## ReMoS₄, freestanding sheet, +0.8% uniaxial strain in its plane, at right angles to a shortest lattice vector
GGA-PBEsol results
lattice parameter a: 3.078 Å
lattice parameter b: 5.499 Å
mean nearest-neighbour (NN) spacing: 2.379 Å
out-of-plane distance between the outermost atoms: 3.287 Å
shortest Mo–neighbor distance in the first coordination shell: 2.389 Å
longest Mo–X distance (X = first-shell neighbor): 2.447 Å

## PtZnAl₄ (I422), -1.6% uniaxial strain along [001]
DFT-LDA results
lattice parameter a: 6.152 Å
lattice parameter c: 4.887 Å
mass density: 6.614 g/cc
mean nearest-neighbour (NN) spacing: 2.571 Å
shortest Zn–neighbor distance in the first coordination shell: 2.444 Å
longest Zn–X distance (X = first-shell neighbor): 2.635 Å